With HSE06, we obtain for tetragonal ZrV$_2$B$_2$(100) surface (I4/mmm, no. 139) (6.8 Å thin film) an average DOS within approximately ±0.2 eV of the Fermi level of 0.539 states/eV per atom. With SevenNet-l3i5 (machine-learned potential), we obtain for tetragonal Ac$_2$La$_4$O$_8$IBr (I4/mmm, no. 139) a ΔE$_f$ of -3.27 eV per atom.